## transition state of the gas-phase ligand exchange Ni(tmeda)Cl2 + SiH(CH3)3 → NiH(tmeda)Cl + SiCl(CH3)3, triplet path; tmeda: tetramethylethylenediamine
ωB97X-D3(BJ) results
incipient Si–Cl bond distance: 2.37 Å
BO_Mayer(Si–Cl) of the forming bond: 0.64

## the gas-phase oxidative addition Rh(hfac)(CO)2 + SiH2Cl2 → Rh(SiH2Cl)(hfac)Cl(CO)2, hfac: hexafluoroacetylacetonate
ωB97X-D3(BJ) results
remark: a species has a lower, rearranged form
Si···Cl separation in the product after cleavage of this bond: 2.85 Å
BO_Mayer(Si–Cl) of the broken bond in the product: 0.13
length of the newly formed Rh–Si bond in the product: 2.32 Å
Rh–Si Mayer bond order in the product (new bond): 0.83
length of the newly formed Rh–Cl bond in the product: 2.31 Å
Rh–Cl Mayer bond order in the product (new bond): 0.94

## the gas-phase protolysis Si(OCH3)4 + HCl → SiCl(OCH3)3 + CH3OH
ωB97X-D3(BJ) results
Si–Cl internuclear separation for the new bond in the first-listed product: 2.06 Å
Mayer bond order of the first product's new silicon–chlorine bond: 1.11
q_Si (Hirshfeld, product 1): 0.51 e
newly formed H–O bond distance in product 2: 0.96 Å
MBO(H–O) for the new bond in the second product: 0.98

## gas-phase ligand-exchange TS for SiHCl2CH2CH3 + Zn(C2H5)2 → SiHCl(CH2CH3)2 + Zn(C2H5)Cl, S = 0 pathway
ωB97X-D3(BJ) results
r(Si–Cl) for the bond being broken: 2.19 Å
MBO of the breaking Si–Cl bond: 0.84
r(Zn–C) for the bond being broken: 2.11 Å
MBO of the breaking Zn–C bond: 0.51
incipient Si–C bond distance: 2.29 Å
BO_Mayer(Si–C) of the forming bond: 0.56